Fe₃GaCd₂ (P4/mmm, #123) was studied in PBEsol, where its C44 equals 78.51 GPa, its Poisson's ratio (Voigt–Reuss–Hill average) equals 0.351, its aggregate compressional wave velocity V_P equals 4.522 km/s, its isotropic aggregate V_S equals 2.168 km/s and its θ_D from the mean sound velocity equals 299.9 K. CaPb₄Se₅ (I4/m, #87) was studied in PET-OMat-S (machine-learned potential), where its C44 equals 15.22 GPa, its Poisson's ratio (Voigt–Reuss–Hill average) equals 0.271, its aggregate compressional wave velocity V_P equals 3.339 km/s, its isotropic aggregate V_S equals 1.870 km/s and its θ_D from the mean sound velocity equals 200.8 K. Mn₂CrGa₃ (P4/mmm, #123) was studied in PET-OMat-S (machine-learned potential) (remark: not the ground state), where its C44 equals 83.51 GPa, its highest phonon frequency at q = 0 for the cell used in the calculation equals 259.1 1/cm, its Poisson's ratio (Voigt–Reuss–Hill average) equals 0.243, its aggregate compressional wave velocity V_P equals 4.752 km/s, its isotropic aggregate V_S equals 2.771 km/s and its θ_D from the mean sound velocity equals 383.5 K. Within PET-OMat-S (machine-learned potential), Sc4RhCo2Ag (R-3m) is found to have a C44 of 39.34 GPa, a Poisson's ratio (Voigt–Reuss–Hill average) of 0.336, an aggregate compressional wave velocity V_P of 5.008 km/s, an isotropic aggregate V_S of 2.487 km/s and a θ_D from the mean sound velocity of 323.4 K.